First-principles data

Task: estimate the HSE06 hybrid DFT result for a film with its surfaces parallel to the (10-10) planes of PtCo4Fe (roughly 10 Å in thickness, outermost Co sites occupied by Pd).
Answer: density of states within about 0.2 eV of the Fermi energy 0.230 states/eV per atom, spin polarization around the Fermi energy -18.49 % and highest spin magnetic moment among all atomic sites 3.523 μ_B

Q: What does HSE06 hybrid DFT give for an As-for-S substitution in CoNa2S2 in Ibam (1-in-12 replacement) (remark: doubtful: it includes the strain energy of another functional's geometry)?
A: The substitutional energy is 3.28 eV.